Calculated properties

When an H atom (neighbours Zn at 1.69 Å (which has 3 O), In at 1.92 Å (5 O); nearest O at 2.84 and 2.90 Å) at an O vacancy holding one H (charge +1; as H on metal; the missing O was bonded to 1 In, 1 Ga and 2 Zn; nearest metals Zn at 1.6 Å, In at 2.2 Å, Zn at 2.6 Å, Ga at 3.1 Å and In at 3.4 Å) in amorphous InGaZnO4 (cooled at 270 K/ps) is calculated with HSE06 on r2SCAN geometries (remark: such values missed their lab check, which had only other elements; a learned potential made the glass; includes a lasting rearrangement of the glass), the quadrupole coupling C_Q of ²H is 0.060 MHz and the field-gradient asymmetry η is 0.24.